First-principles data

crystal & space group & theory & electron band mass [m₀] \\
\hline
orthorhombic C4H8AgNO2S & P212121, orthorhombic & r2SCAN+rVV10 & 5.30 \\
rhombohedral Rb3K3CaBr8 & R-3m, rhombohedral & r2SCAN+rVV10 & 0.41 \\
forsterite (Mg2SiO4) & Pnma, orthorhombic & r2SCAN meta-GGA & 0.43 \\
orthorhombic GeSbSe & Pnna, orthorhombic & r2SCAN+rVV10 & 0.33 \\
monoclinic Na2Ti4O9 & C2/m, monoclinic & r2SCAN meta-GGA & 2.80 \\
orthorhombic GdErAg2S4 & Cmm2, orthorhombic & r2SCAN meta-GGA & 0.59 \\
orthorhombic Dy2SnS5 & Pbam, orthorhombic & r2SCAN meta-GGA & 0.27 \\
triclinic C16H28Cl6MnN4 & P-1, triclinic & r2SCAN+rVV10 & 3.60 \\
Al2O3 & C2/c & r2SCAN meta-GGA & 0.45 \\
cubic Fr2NaAcI6 & Fm-3m, cubic & r2SCAN+rVV10 & 0.59 \\
C5H5CdIN6O & P21/c & r2SCAN+rVV10 & 8.50 \\
CsRb2Mn3Cl9 & R-3m & r2SCAN+U+rVV10 & 6.20 \\